First-principles data

According to HSE06 hybrid DFT, SrCaS$_{6}$ [C2] has a computed VBM–CBM gap of 2.04 eV.